r2SCAN predicts that Sc₄LiMg (space group #2) has a formation energy per atom of 0.04 eV per atom.